Calculated properties

O at an interstitial site in a stack of orthorhombic Hf0.5Zr0.5O2 between two W(001) contacts, interface #2, 1.6 Å from the electrode's outermost atomic layer, 7.5×10¹³/cm² by r2SCAN (remark: one site in one model; not checked against measurements) -> E_f(EF,electrode) relative to molecular O2 -5.00 eV
substitutional Al on the Hf site in the Ti3AlC(001)/m-HfO2(001)/Ti3AlC(001) metal–insulator–metal stack, at interface 1, 2.8 Å from the electrode's outer plane, bonded to 6 O, 7.5×10¹³ per cm² by r2SCAN (remark: one site in one model; far spins add noise; not checked against measurements) -> ΔEf at the electrode EF, fcc Al and hcp Hf as chemical-potential references 0.85 eV
interstitial oxygen in a monoclinic HfO2(010) stack between TiN(001) electrodes, enriched by 7.5 O per nm², electrode outer plane, interface 1, 9.4×10¹³/cm² by PBEsol (remark: one site in one model; the defect moves or rebonds away from this site; includes a wider rearrangement of the stack; not checked against measurements) -> E_f(EF,electrode) relative to molecular O2 -2.36 eV
interstitial F in a stack of amorphous Al2O3 between Ru(0001) electrodes, 2.2 Å from the electrode's outer plane at interface 1, 10.5×10¹³ per cm² by r2SCAN (remark: one site in one model; not checked against measurements) -> E_f(EF,electrode) relative to molecular F2 -3.71 eV
O vacancy in a stack of amorphous Al2O3 sandwiched between Mo(110) electrodes, with an excess of 6.2 O per nm², 3-fold Al-coordinated site in a-Al2O3, 9.6 Å from the electrode's outermost plane at interface 2, 8.9×10¹³ cm⁻² by r2SCAN (remark: one site in one model; includes a wider rearrangement of the stack; not checked against measurements) -> E_f(EF,electrode) relative to molecular O2 6.37 eV, E_scav(O), this site → interstitial in the electrode interior (negative = exothermic) 5.24 eV, energy change on moving this site's O atom to the closer interface (negative if energetically favorable) 2.27 eV
O vacancy in W(110)/m-HfO2(010)/W(110) with Δn_O = +5.6 nm⁻², d = 1.9 Å from the electrode's outermost plane, interface 2, 2 Hf + 1 W coordination, 9.4×10¹³ cm^-2 by HSE06 (remark: one site in one model; not checked against measurements) -> E_f(EF,electrode) relative to molecular O2 4.27 eV, E_scav(O), this site → interstitial in the electrode interior (negative = exothermic) 4.83 eV, energy change on moving this site's O atom to the closer interface (negative if energetically favorable) 0.61 eV
V_O in a monoclinic-HfO2(001) stack between TaN(001) electrodes, d = 2.0 Å from the electrode's outermost plane, interface 1, 2 Hf + 1 Ta coordination, 7.5×10¹³ cm^-2 by LAK (remark: one site in one model; the defect moves or rebonds away from this site; not checked against measurements) -> E_f(EF,electrode) relative to molecular O2 4.86 eV, E_scav(O), this site → interstitial in the electrode interior (negative = exothermic) 2.73 eV, O scavenging energy, site to pre-existing electrode N vacancy (negative if favorable) 2.68 eV, energy change on moving this site's O atom to the closer interface (negative if energetically favorable) -1.37 eV
La-for-Zr substitution in a monoclinic ZrO2(010) stack with TiN(001) electrodes on both sides and 5.5 extra O per nm², in monoclinic ZrO2, 5.9 Å from the outermost electrode layer at interface 1, site with 7 O nearest neighbours, areal density 9.2×10¹³ cm⁻² by HSE06 (remark: one site in one model; a hybrid's energy for a metal is a doubtful reference; not checked against measurements) -> formation energy for an electron chemical potential equal to the electrode Fermi level, using double-hcp La and hcp Zr as elemental references 1.17 eV
F on O's site in a stack of orthorhombic Hf0.5Zr0.5O2 between TiN(111) electrodes, 1.1 Å from the electrode's outer plane at interface 1, at a site bonded to 3 Ti + 1 Zr, 6.3×10¹³ per cm² by r2SCAN (remark: one site in one model; includes another atom's leaving its site; not checked against measurements) -> defect formation energy for electrons exchanged with the electrode Fermi level, with respect to F2 and O2 molecules 0.71 eV
substitutional La at the Hf site in amorphous HfO2 between two Pt(111) electrodes, at interface 1, 2.6 Å from the electrode's outer plane, bonded to 6 O, 9.9×10¹³ per cm² by LAK (remark: one site in one model; includes another atom's leaving its site; includes a wider rearrangement of the stack; run without spin; not checked against measurements) -> formation energy for an electron chemical potential equal to the electrode Fermi level, using double-hcp La and hcp Hf as elemental references 2.01 eV
substitutional F at the O site in an amorphous Al2O3 stack between TaN(001) electrodes with 4.8 extra O/nm², d = 2.1 Å from the electrode's outermost plane, interface 1, 2 Al + 1 Ta coordination, 8.0×10¹³ cm^-2 by HSE06 (remark: one site in one model; not checked against measurements) -> defect formation energy for electrons exchanged with the electrode Fermi level, with respect to F2 and O2 molecules -0.29 eV
Mo on Si's site in a stack of amorphous SiO2 between Mo(110) electrodes with 1.8 more O per nm², 2.4 Å from the electrode's outer plane at interface 1, at a site bonded to 4 O, 8.9×10¹³ per cm² by LAK (remark: one site in one model; includes another atom's leaving its site; includes a wider rearrangement of the stack; not checked against measurements) -> formation energy at the electrode's Fermi level (against bcc Mo and Si) 1.80 eV